Simulation summary

formula	symmetry	case	method	remark	result
InGaZnO$_4$ quenched into the amorphous state at 3 K ps⁻¹	-	Zn atom (bonded to 4 O; 3.44 Å from the defect) at an O vacancy holding two H (charge 0; as two H on metals; the missing O was bonded to 2 In and 1 Zn; nearest metals In at 2.0 Å, In at 2.1 Å, Zn at 2.2 Å, Ga at 2.9 Å and Zn at 3.3 Å)	LAK on r2SCAN geometries	such values missed their lab check; a learned potential made the glass	C_Q(⁶⁷Zn) 36.4 MHz
silicon dioxide	No. 152	α-quartz structure, in tension along [10-11], other stresses relaxed	r²SCAN	the indices depend on the axes' setting, which may be turned 180° about c from the usual one	strain energy at 1% tensile strain 0.3 meV/atom; strain energy at 2.5% tensile strain 1.7 meV/atom; strain energy at 5% tensile strain 6.9 meV/atom; strain energy at 7.5% tensile strain 15.6 meV/atom; strain energy at 8.8% tensile strain 22.1 meV/atom; strain energy at 10% tensile strain 30.7 meV/atom